{"compound": "titanium disilicide", "space_group": "Cmcm", "system": "point defect Tiᵢ, interstitial void site, not a split interstitial, lowest-energy configuration found", "method": "PBEsol + dilute-defect thermodynamics with r2SCAN vibrations", "remark": "not checked against measurements", "log10 of the equilibrium defect concentration per lattice site at 400 °C in the stoichiometric crystal": -39.2, "log10 of the equilibrium defect concentration per lattice site at 400 °C with 0.2 at.% excess Si": -44.6, "log10 of the equilibrium defect concentration per lattice site at 400 °C with 0.2 at.% excess Ti": -30.7}
{"compound": "the gas-phase dissociation RuF3Cl⁺ → RuF2Cl⁺ + F", "method": "ωB97M-V//ωB97X-D3(BJ)", "remark": "not checked against measurements; a ground state's spin is unsure", "dissociation energy at 0 K [eV]": 2.60}
{"compound": "zinc blende AlN", "system": "fully relaxed cell", "method": "HSE06 on r2SCAN+rVV10 geometries", "remark": "not checked against measurements", "total energy relative to the wurtzite structure [meV per formula unit]": 52.3}
{"compound": "SiHF(ads) → SiF(ads) + H(ads) on Si-terminated tetragonal WSi₂(112)", "method": "optB88-vdW//rev-vdW-DF2", "remark": "not checked against measurements; the surface itself rearranges", "surface reaction energy ΔE, each adsorbate in its own cell [eV]": -0.03}
{"compound": "amorphous In-Zn oxide (In:Zn = 1:3)", "system": "O atom (bonded to 1 In and 3 Zn; 2.81 Å from the defect) at an O vacancy holding one H (charge -1; as H on metal; the missing O was bonded to 1 In and 3 Zn; nearest metals In at 1.4 Å, Zn at 1.8 Å, Zn at 2.1 Å, Zn at 2.7 Å and Zn at 3.3 Å)", "method": "r²SCAN", "remark": "such values missed their lab check; a learned potential made the glass; it may ionize in a larger cell; metals trap two of the electrons, and in HSE06 such forms are almost never as stable as charge +1", "¹⁷O C_Q [MHz]": 3.17, "quadrupole asymmetry parameter η": 0.35}
{"compound": "Ge–Si bond cleavage in GeH(OH)₂-SiH₃ (a cluster model of SiGe) by OH⁻ in aqueous solution", "system": "3 extra explicit H2O, [etchant] = 1 M, associative pathway", "method": "DLPNO-CCSD(T)/CBS//B3LYP-D4 plus ωB97M-V/SMD solvation", "remark": "this method missed its lab check", "ΔG_RC relative to isolated reactants (T = 25 °C) [kJ/mol]": 14.7, "Gibbs energy of activation for TS1 measured from the separated reactants (Ge-O formation and H transfer, 25 °C) [kJ/mol]": 37.6, "Gibbs free energy of the first intermediate (adduct) relative to the separated reactants at 25 °C [kJ/mol]": 33.5, "Gibbs free energy of TS2 (Ge–Si bond cleavage) relative to the separated reactants at 25 °C [kJ/mol]": 87.8, "ΔG(IM2) relative to isolated reactants (bond cleaved, new group on central atom, T = 25 °C) [kJ/mol]": 74.0, "G(TS3, H transfer) − G(isolated reactants) at 25 °C [kJ/mol]": 84.7}
{"compound": "α-quartz germanium dioxide", "system": "point defect Y_Ge", "method": "HSE", "remark": "not checked against measurements", "highest stable defect charge state [e]": 3, "q_min (lowest stable charge state) [e]": -1}
{"compound": "single Fe adatom on uncoated TiN(100)", "method": "rev-vdW-DF2", "remark": "the same calculation in r2SCAN+rVV10 missed its lab check on barriers", "adatom migration barrier for hopping in the most favorable direction [eV]": 0.353}
{"compound": "fluorine-covered α-cristobalite SiO₂(101) at 4.9 F atoms/nm²", "system": "etch step (*O)2SiF2 + ClF3(g) → (*O)SiF3 + *OClF2 (ClF3 breaking the Si-O back bond; once the site has reacted with 1 HF), in-plane cell area of 1.63 nm²", "method": "r2SCAN+rVV10", "remark": "not checked against measurements", "E_ads = E(surface + reactant) − E(surface) − E(reactant) [eV]": -0.35}
{"compound": "wurtzite AlN carrying Ti on the cation sublattice at 8.33% site occupancy and C on the anion sublattice at 8.33% site occupancy", "system": "cell and ions relaxed to zero stress, single Al₄₄Ti₄C₄N₄₄ SQS cell", "method": "GGA-PBEsol", "remark": "the same calculation in r2SCAN+rVV10 missed its lab check", "electromechanical coupling coefficient k_t² [%]": 10.2}
{"compound": "gas-phase dissociative electron attachment e⁻ + allyl → CH2CHCH + H⁻", "system": "parent molecule: allyl radical", "method": "PBE0-D3(BJ)//ωB97X-D3(BJ)", "remark": "not checked against measurements", "0 K thermochemical threshold energy [eV]": 3.95}
{"compound": "O vacancy in the vicinity of the a-Al₂O₃/a-HfO₂ interface", "system": "a-HfO₂ side, 4.1 Å from interface 2, site with 3 Hf nearest neighbors", "method": "HISS", "remark": "one site in one model; a lower structure may be missing; the same calculation in HSE06 missed its lab check", "defect effective U parameter centered on charge state +1 [eV]": 0.09}
{"compound": "tetragonal (P42/nmc) Hf₀.₅Zr₀.₅O₂ co-doped with Y on 6.25% and Gd on 6.25% of the cation sites, with compensating vacancies on 3.12% of the O sites", "system": "cell and ions relaxed to zero stress, single Hf₁₄Zr₁₄Y₂Gd₂O₆₂ SQS cell", "method": "HSE06 on r2SCAN+rVV10 geometries", "remark": "the same calculation in r2SCAN+rVV10 missed its lab check; the tetragonal cell is distorted, and is tetragonal only on average; nearer to cubic than to tetragonal", "ΔE vs. Pca2_1 [meV per formula unit]": -20.5}
{"compound": "4H-SiC (P63mc) doped with phosphorus to 1.0×10²¹ cm⁻³ (2.08% of the silicon sites)", "system": "neutral impurity under periodic boundary conditions, cubic-like (k) site surrounded by 4 C, site-symmetry group 3m, cell held at the undoped r2SCAN lattice, without spin-orbit coupling", "method": "TASK on r2SCAN geometries", "remark": "the same calculation in HSE06 missed its lab check; another form is close in energy, and other methods may prefer it", "calculated shift in band-gap energy when the undoped host is given as many electrons, balanced by a uniform positive background charge [eV]": -0.026, "Drude effective mass of the pure host with as many conduction electrons on a homogeneous positive background [m_e]": 0.417, "Drude plasma frequency of the pristine host with the same electron concentration and a uniform compensating background [eV]": 1.83}
{"compound": "rhodium silicide", "space_group": "P2₁3", "system": "Si-rich by 0.2 at.%", "method": "PBEsol + transition-state theory with r2SCAN vibrations", "remark": "the same calculation in r2SCAN missed its lab check on diffusion in compounds; a lower path may exist", "E_a of the formula-unit net-transport diffusivity (not tracer) at 300 °C [eV]": 3.33, "base-10 logarithm of the diffusion coefficient for net transport of the compound as whole formula units, non-tracer, in cm²/s, at 100 °C": -44.0, "base-10 logarithm of the diffusion coefficient for net transport of the compound as whole formula units, non-tracer, in cm²/s, at 300 °C": -27.9, "base-10 logarithm of the diffusion coefficient for net transport of the compound as whole formula units, non-tracer, in cm²/s, at 400 °C": -23.7}
{"compound": "Mg/Ta co-substituted wurtzite AlN with cation-site fractions of 16.7% Mg and 8.33% Ta", "system": "(0001) layer biaxially strained by 0%, one Al₃₆Mg₈Ta₄N₄₈ quasirandom cell, no configurational averaging", "method": "r2SCAN+rVV10", "effective CN of Al": 3.9, "d_mean(Al), bond length [Å]": 1.894, "effective CN of Mg": 3.9, "d_mean(Mg), bond length [Å]": 2.046, "effective CN of Ta": 3.9, "d_mean(Ta), bond length [Å]": 1.943}
{"compound": "H₃O⁺-assisted Si–O bond cleavage by HF in the low-k organosilicate cluster model Si(CH₃)₂F-OSiH₃ in aqueous solution", "system": "direct mechanism with no adduct intermediate, 3 additional explicit waters, preformed etchant complex at 1 mol/L", "method": "LC-ωPBE-D3(BJ)/SMD//B3LYP-D4", "remark": "this method missed its lab check", "ΔG_RC relative to isolated reactants (T = 25 °C) [kJ/mol]": 31.6, "Gibbs free energy of the transition state (Si–F formation, Si–O cleavage, 3 H transfers) relative to the separated reactants at 25 °C [kJ/mol]": 93.1, "ΔG_PC relative to isolated reactants (T = 25 °C) [kJ/mol]": 27.1}
{"compound": "rutile (titanium dioxide)", "system": "(V_O + Al_Ti) complex, charge +2, spin 1/2, about C1 symmetry, nucleus: Ti with 6 O at 1.80 to 2.20 Å, 2.2 Å from the atom with the most spin", "method": "DD-PBE0 on HSE06 geometries", "⁴⁷Ti Fermi contact term a_iso [MHz]": 2.13, "titanium-47 axial hyperfine parameter b, defined by A∥ = a + 2b [MHz]": 0.15, "C_Q(⁴⁷Ti) [MHz]": 19.4, "N↑ − N↓ in the atom's Voronoi cell [electrons]": -0.013}
{"compound": "Zn/Ge co-substituted wurtzite AlN with cation-site fractions of 12.5% Zn and 12.5% Ge", "system": "cell and ions relaxed to zero stress, single Al₃₆Zn₆Ge₆N₄₈ SQS cell", "method": "r²SCAN", "static dielectric constant in the c-plane, strain-clamped": 8.53, "ε_zz (static, z ∥ c) at constant strain": 9.80}
{"compound": "Sn at the Σ3 (112)[1-10] symmetric tilt grain boundary in bcc Mo", "system": "one solute atom per 0.73 nm²", "method": "RPBE", "remark": "the same calculation in r2SCAN missed its lab check", "ΔE_seg for the most stable segregation site, bulk Mo substitutional reference (negative = attractive) [eV]": -0.25}
{"compound": "amorphous In-Ga-Zn-O (In:Ga:Zn = 1:3:2)", "system": "In atom (neighbours O at 2.10, 2.11, 2.17, 2.17, 2.26 and 2.29 Å; nearest metal Ga at 2.93 Å; 5.03 Å from the defect) at an O vacancy holding one H (charge 0; as H on metal; the missing O was bonded to 1 In, 1 Ga and 1 Zn; nearest metals Zn at 1.8 Å, Ga at 1.8 Å, In at 2.5 Å, Ga at 3.1 Å and Zn at 3.2 Å)", "method": "r²SCAN", "remark": "not checked against measurements; a learned potential made the glass; this method's Ga and In couplings were 30 to 70% too small in two measured radicals; the isotropic part lacks core polarization; this form is never the stable one in HSE06", "A_iso(¹¹⁵In) [MHz]": 114, "principal ¹¹⁵In hyperfine coupling constant of least magnitude [MHz]": 111, "¹¹⁵In A-tensor principal value (middle by absolute value) [MHz]": 111, "¹¹⁵In A-tensor principal value (largest by absolute value) [MHz]": 120}
{"compound": "bare monoclinic HfO2(-111)", "system": "reaction Hf* + HCOOH(g) → Hf(HCOO)* + H* (on O) at a top Hf atom (originally bonded to 6 O), 1.31 nm² cell", "method": "rev-vdW-DF2//r2SCAN+rVV10", "remark": "not checked against measurements", "reaction energy of the ligand uptake step [eV]": -2.55}
{"compound": "a free-standing (101) film of 8 cation layers cut from polar orthorhombic (Pca21) Hf0.5Zr0.5O2", "system": "polar axis c, Hf and Zr in alternate planes, 1×2 cell, with 3 × (OH⁻ added on the positive face and H⁺ added on the negative face) per 74 Å² cell", "method": "one-shot HSE06 on r2SCAN+rVV10 orbitals and geometries", "remark": "not checked against measurements; sensitive to the arrangement of H; the k-mesh can miss a band edge", "IP of the P+ surface [eV]": 6.92, "IP (P⁻ surface) [eV]": 5.91, "E_vac − E_CBM at the positive polar face [eV]": 2.32, "electron affinity E_vac − E_C on the side with negative bound polarization charge [eV]": 1.30, "calculated E_gap (counting any surface states) [eV]": 4.61}
{"compound": "F interstitial at the coincidence-site-lattice interface between tetragonal WSi₂(110) and Ti-terminated TiN(111)", "system": "area per solute 0.71 nm², supercell with 4:9 surface cells, rotation angle 0.2°, in-plane strains in TiN of 1.2% and 0.4%", "method": "RPBE", "remark": "not checked against measurements; an idealized interface, with no sites tried inside the TiN", "most negative segregation energy from an interstitial site in bulk WSi₂ (negative if segregation is favoured) [eV]": -4.07}